DFT results

[PET-OMat-S (machine-learned potential)] NiCuIn4 (P4/mmm): lowest ω_opt(Γ) (< 0 if imaginary) = 67.24 cm-1
[PET-OMat-S (machine-learned potential)] HfPd2Ag (P4/mmm): lowest ω_opt(Γ) (< 0 if imaginary) = 91.46 cm-1
[PBEsol] Ti2NbCN2 (I4/mmm): lowest ω_opt(Γ) (< 0 if imaginary) = 208.5 cm-1
[EAM (force field)] Co4Pt3Pd2Ni (P4/mmm): lowest ω_opt(Γ) (< 0 if imaginary) = 43.79 cm-1
[MACE-MPA-0 (machine-learned potential)] Rb2Hg2SnI4 (I4/mmm): lowest ω_opt(Γ) (< 0 if imaginary) = 12.90 cm-1
[EAM (force field)] W3Ag (Immm) (remark: doubtful: it relaxed to a cell whose proportions differ from the given one's by over 8%): lowest ω_opt(Γ) (< 0 if imaginary) = 103.1 cm-1
[SevenNet-0 (machine-learned potential)] CoAuAgSn2 (P3m1) (remark: doubtful: it relaxed to a cell whose proportions differ from the given one's by over 8%): lowest ω_opt(Γ) (< 0 if imaginary) = 48.83 cm-1
[SevenNet-0 (machine-learned potential)] BaAuO2 (R-3m) (remark: doubtful: it relaxed to a cell whose proportions differ from the given one's by over 8%): lowest ω_opt(Γ) (< 0 if imaginary) = 57.47 cm-1
[PET-OMAD-S (machine-learned potential)] NbGa (I4_1/amd): lowest ω_opt(Γ) (< 0 if imaginary) = 60.09 cm-1
[rVV10] RhMn3Te8 (R-3m): lowest ω_opt(Γ) (< 0 if imaginary) = 50.85 cm-1
[EAM (force field)] ZrPd4Al3 (R-3m) (remark: doubtful: it relaxed to a cell whose proportions differ from the given one's by over 8%): lowest ω_opt(Γ) (< 0 if imaginary) = 56.98 cm-1
[PBEsol] Au8Ag3 (C2/m): lowest ω_opt(Γ) (< 0 if imaginary) = 41.65 cm-1
[PET-OMat-S (machine-learned potential)] ZrAl2Si (I4/mmm): lowest ω_opt(Γ) (< 0 if imaginary) = 132.6 cm-1
[PBEsol] Pt5Ge (C2/m): lowest ω_opt(Γ) (< 0 if imaginary) = 53.86 cm-1
[PBEsol] Nb2Mo3 (R-3m): lowest ω_opt(Γ) (< 0 if imaginary) = 199.3 cm-1
[MACE-MPA-0 (machine-learned potential)] CrRh2 (P-62m): lowest ω_opt(Γ) (< 0 if imaginary) = 85.62 cm-1
[PBEsol] Ru3CuAl2 (P-3m1): lowest ω_opt(Γ) (< 0 if imaginary) = 132.4 cm-1
[PET-OMAD-S (machine-learned potential)] W5Ag2 (C2/m): lowest ω_opt(Γ) (< 0 if imaginary) = 56.19 cm-1
[PET-OMAD-S+D3(BJ) (machine-learned potential)] Bi2Sb4Se4Te5 (Cm): lowest ω_opt(Γ) (< 0 if imaginary) = 39.82 cm-1
[rVV10] Hf2PSe2 (R-3m): lowest ω_opt(Γ) (< 0 if imaginary) = 69.87 cm-1
[PBEsol] Ga4AlP3Sb2 (Cm): lowest ω_opt(Γ) (< 0 if imaginary) = 48.24 cm-1
[PBEsol] La3InGe (Fmmm): lowest ω_opt(Γ) (< 0 if imaginary) = 15.28 cm-1
[Stillinger-Weber (force field)] Hg2Zn2STe3 (Cm): lowest ω_opt(Γ) (< 0 if imaginary) = 48.00 cm-1
[PBEsol] Zn7Al (I4/mmm): lowest ω_opt(Γ) (< 0 if imaginary) = 69.60 cm-1
[PET-OMat-S (machine-learned potential)] Sr4Mg5La (P4/mmm): lowest ω_opt(Γ) (< 0 if imaginary) = 38.42 cm-1
[PET-OMAD-S (machine-learned potential)] Ta2MoGa2 (P4/mbm): lowest ω_opt(Γ) (< 0 if imaginary) = 65.70 cm-1
[PBEsol] Sr3In2Sn2 (Immm): lowest ω_opt(Γ) (< 0 if imaginary) = 33.43 cm-1
[EAM (force field)] ZrTiAg (I4mm): lowest ω_opt(Γ) (< 0 if imaginary) = 110.4 cm-1
[PBEsol] MoRh2Zn (P4/mmm): lowest ω_opt(Γ) (< 0 if imaginary) = 139.9 cm-1
[PBEsol] HfRhPtIn (I-4m2): lowest ω_opt(Γ) (< 0 if imaginary) = 106.8 cm-1
[PET-OMat-S (machine-learned potential)] Pd3Ni (I4/mmm): lowest ω_opt(Γ) (< 0 if imaginary) = 123.5 cm-1
[EAM (force field)] Zr3Ti2Ag (P4/mmm): lowest ω_opt(Γ) (< 0 if imaginary) = 72.37 cm-1